Simulation summary

- TiN(100) (clean surface), reaction SiH3(NSi2H6) → SiH2(NSi2H6)* + H*, A = 1.16 nm² per cell: r2SCAN+rVV10 zero-point correction to the transition-state energy (relative to the separated reactants) -0.06 eV
- amorphous WO3 with 4.1 OH per nm² (a model of tungsten's native oxide), carrying the product of MoO2(acac)2 → MoO2(acac)* + acac*, reaction MoO2(acac)* + H2 → MoHO2* + Hacac, A = 1.46 nm² per cell: r2SCAN+rVV10 (remark: one patch of a glass that a learned potential made; the precursor's own reaction is doubtful) zero-point correction to the transition-state energy (relative to the separated reactants) 0.13 eV